DFT-HSE06 gives orthorhombic Hf2 Sc9 Zr1 in Immm, #71 (-2.25% uniaxial strain along [010], other dimensions held) a theoretical band gap of 0.00 eV. HISS+SOC predicts that monoclinic N4 V1 W3 in Pm, #6 has a theoretical band gap of 0.00 eV.